First-principles data

r2SCAN+rVV10//rev-vdW-DF2 gives an adlayer of CH3C on Al-terminated NiAl(100) (1.0 nm² cell) (remark: not checked against measurements; the surface itself rearranges) an average formation energy per adsorbed species at 9.0 per square nanometre, relative to CH<sub>4</sub> and H<sub>2</sub> in the gas phase of 2.44 eV.

RPBE//rev-vdW-DF2 predicts that an atomic Si overlayer on Al/Cu-terminated η2-CuAl(001) (b < c < a setting) (1.23 nm² cell) (remark: not checked against measurements; at best metastable in rev-vdW-DF2) has an average formation energy per adsorbed species at 16.2 per square nanometre, relative to SiH<sub>4</sub> and H<sub>2</sub> in the gas phase of 0.25 eV and an average formation energy per adsorbed species at 17.0 per square nanometre, relative to SiH<sub>4</sub> and H<sub>2</sub> in the gas phase of 0.27 eV.

r2SCAN+rVV10//rev-vdW-DF2 gives O adlayer on the mixed Al/Ru-terminated RuAl(110) surface (1.01 nm² cell) (remark: not checked against measurements; the surface itself rearranges; the slab's lower magnetic state isn't used) a ΔE<sub>f</sub> per adsorbate at 9.9 nm^-2 vs. O<sub>2</sub>(g), mean of -3.23 eV and a ΔE<sub>f</sub> per adsorbate at 11.8 nm^-2 vs. O<sub>2</sub>(g), mean of -3.24 eV.